Simulation summary

Within DFT-PBEsol, the CoPd(100) surface in #59 (9.2 Å film) is found to have an electronic density of states near the Fermi level (within about 0.2 eV) of 1.075 states/eV per atom, a near-EF spin polarization of -69.00 % and a largest atomic spin magnetic moment of 2.037 Bohr magnetons.